DFT results

Calculations on a Zn atom (bonded to 4 O; to 3 O without the defect; 3.82 Å from the defect) at interstitial H (charge -1; as H on metal; nearest metals Zn at 1.6 Å, Zn at 1.8 Å, Zn at 3.0 Å, Zn at 3.0 Å and Zn at 3.2 Å) in amorphous gallium-zinc oxide (1:5 Ga:Zn) with r2SCAN (remark: not checked against measurements; a learned potential made the glass; usually not the lowest form at this charge; without the cell's charged background, about 0.2 eV higher per unit of positive charge; with the core hole its sign may differ) yield an initial-state contribution to the Zn 1s binding energy shift from the average over Zn atoms in the defect-free film of 0.26 eV and a ΔEB(Zn 1s, initial state) with respect to the same site in the defect-free cell of -0.84 eV.
With LDA on r2SCAN+rVV10 geometries, we obtain for a short-circuited metal-insulator-metal stack (metal: Rh(111), insulator: wurtzite Al0.86Sc0.14N(0001)) (8-cation-layer monodomain film, zigzag-chain ordering of the minority cation, abrupt interfaces, face-centered cubic rhodium strained to match) (remark: not checked against measurements) an out-of-plane electric field in the film (negative when opposite to the polarization) of 0.5 MV/cm.
With HSE06-D3(BJ), we obtain for the band of the bend of OH bonded to Al and Hf (the lower in wavenumber of 2 such; one mode per cell) at the reacting site after the step O-H* + HfCl4 → O-HfCl3* + HCl on AlN(10-10), with one OH on each top Al and one H on each top N (0.9 nm² cell) (remark: the product may have lower forms; less sure, as it couples to atoms that were held) a band position (harmonic approximation) of 666 1/cm.
Calculations on Ge on Ga's site next to N on O's site in beta-Ga2O3 [C2/m] (charge +1, spin 1/2, on the Ga site with 4 O at a mean 1.84 Å and the O site with 3 Ga at a mean 1.87 Å, about C1 symmetry, nucleus: N with 1 Ge at 1.83 Å and 2 Ga at 1.91 to 2.01 Å, part of the defect and with the most spin) with HSE06 yield a ¹⁴N A-tensor eigenvalue of smallest magnitude of -6.73 MHz, a principal component of A(¹⁴N) with the second-largest magnitude of -6.87 MHz, an A(¹⁴N) principal value (largest in magnitude) of 117 MHz and a core contribution to A_iso(¹⁴N) of -41.8 MHz.
With optB88-vdW//rev-vdW-DF2, we obtain for Ti(N(CH3)2)2Cl2 adsorbed on Si-terminated C54-TiSi2(111) precovered with 7.3 CH3 per nm² (A = 1.36 nm²) (remark: the same calculation in rev-vdW-DF2 missed its lab check on clean surfaces; the surface itself rearranges; the layer rearranges into a lower form than its reference; an adsorbed state may be short-lived; the layer has a lower arrangement that the search missed; may include a further rebuilding of the surface; it binds differently on the clean surface) a change in adsorption energy relative to the clean surface (positive = weaker binding) of 1.27 eV.
With r2SCAN+rVV10, we obtain for a freestanding ZrO2 membrane with (111) faces and 6 cation layers, derived from the polar oIII polymorph (Pca2_1) (1×2 slab, polar direction c, coverage of 2 OH⁻ (positive face) and 2 H⁺ (negative face) per 92 Å² cell, 1 substitutional Si per cell on the Zr sublattice in the positive face's first cation plane) (remark: not checked against measurements; includes a lasting rearrangement of the host) a Si incorporation energy with uptake of α-cristobalite SiO2 and release of monoclinic ZrO2 of 0.424 eV per Si.
Calculations on a Ga atom (bonded to 4 O; 3.47 Å from the defect) at an O vacancy (charge 0; the missing O was bonded to 1 In and 2 Ga; nearest metals Ga at 1.4 Å, In at 1.7 Å, Ga at 2.6 Å, Ga at 3.5 Å and Ga at 3.5 Å) in amorphous indium-gallium oxide (1:5 In:Ga) with r2SCAN (remark: not checked against measurements; a learned potential made the glass; includes a lasting rearrangement of the glass; with the core hole its sign may differ) yield an initial-state contribution to the Ga 1s binding energy shift from the average over Ga atoms in the defect-free film of -0.44 eV and a ΔEB(Ga 1s, initial state) with respect to the same site in the defect-free cell of -0.27 eV.
Calculations on the Zn_In–Zn_In center in bixbyite In2O3 (charge -1, spin 1/2, on the In site with 6 O at a mean 2.18 Å and the In site with 6 O at a mean 2.19 Å, about C1 symmetry, nucleus: In with 6 O at 2.13 to 2.25 Å, 2.25 Å from the atom with the most spin) with PBEsol on HSE06 geometries (remark: this charge is never the stable one) yield a CQ(¹¹⁵In) of 136 MHz and a Voronoi atomic spin population ρ of -0.002 electrons.
Calculations on a ferroelectric Pca2_1 Hf0.5Zr0.5O2(001) film sandwiched between W(110) electrodes under short-circuit conditions (thickness 8 cation planes, ordered alloy, bcc W electrodes strained onto the film, abrupt single-domain, P with respect to cubic fluorite, top interface with its first electrode layer replaced by Nb) with PBEsol on r2SCAN+rVV10 geometries (remark: not checked against measurements; such voltages were far off in lab checks, mostly with the wrong sign) yield a built-in voltage Vbi (top minus bottom electron barrier, D = 0) of -0.46 V.
With r2SCAN+rVV10, we obtain for a (010) slab in vacuum with 9 cation layers cleaved from bulk θ-Al2O3 (space group C2/m) (Miller indices referred to a 11.8 × 2.9 × 5.6 Å cell, clean surface) (remark: not checked against measurements) a cation layer 1–2 spacing (surface layer = 1, avg. of both sides) of 1.653 Å.
With rev-vdW-DF2//r2SCAN+rVV10, we obtain for the reaction N-H* + SiMe2Cl2 → N-SiMe2Cl* + HCl (first ligand exchange) on β-Si3N4(0001) with NH2 at 6.0 × 10¹⁴ cm⁻² and NH at 6.0 × 10¹⁴ cm⁻² (simulation cell of area 1.50 nm²) (remark: not checked against measurements; other bonds change too) an overall reaction energy ΔE (isolated reactants → isolated products) of 0.07 eV, a ΔE (separated reactants → adsorbed products, before desorption) of -0.94 eV and an E_des of the gas-phase product of 1.01 eV.
With r2SCAN+rVV10, we obtain for rock-salt SrO with 1 Mg for Sr in 16 formula units (stress-free, space group R3m) (remark: not checked against measurements) a proportion of the valence band edge derived from oxygen states of 0.94, a proportion of the valence band edge derived from strontium states of 0.06 and a Sr contribution to the conduction band minimum of 0.97.
Calculations on La on Zr's site next to Nb on Zr's site in monoclinic ZrO2 [P21/c] (charge -1, spin 1/2, about C1 symmetry, nucleus: O with 1 Zr at 2.02 Å, 1 Nb at 2.03 Å and 1 La at 2.41 Å, 2.03 Å from the atom with the most spin) with r2SCAN on HSE06 geometries yield a ¹⁷O quadrupolar coupling constant CQ of -1.81 MHz and a Voronoi atomic spin population ρ of 0.035 electrons.
With r2SCAN, we obtain for vacancy-assisted Ag migration in V2N [P-31m, #162] (occupying the V lattice site, associated with a missing V atom) (remark: not checked against measurements; activation energies built on it missed their lab check) a migration energy for three-dimensional diffusion of 2.88 eV and an E_saddle,max (solute hops) − E_min (solute–vacancy pair) of 1.40 eV.
Calculations on the short-circuited WN/wz-Zn0.67Mg0.33O/WN heterostructure (N-terminated electrodes, all layers (0001)-oriented) (film thickness: 8 cation planes, alloy order: zigzag minority-cation chains, electrodes: NiAs-type WN strained to the film, interfaces: abrupt, single domain) with LDA on r2SCAN+rVV10 geometries (remark: not checked against measurements; an electrode reconstructed; carriers spilled into the film in r2SCAN+rVV10, so barriers and fields reflect a pinned band edge, not the interface) yield an out-of-plane electric field in the film (negative when opposite to the polarization) of -3.1 MV/cm.
With rev-vdW-DF2, we obtain for an ordered monolayer of the thiol C12H10S (R-SH → RS* + H*, R = biphenyl-4-yl, H* on a surface anion) on clean GaN(10-10) surface (Γ = 2.43 molecules nm⁻², 2/cell) (remark: not checked against measurements) a SAM formation energy per molecule vs the unfunctionalized surface and gas-phase precursor (negative if exothermic) of -3.45 eV and a grafting energy per unit area from the vapour onto the ungrafted surface (negative = favourable) of -8.4 eV/nm².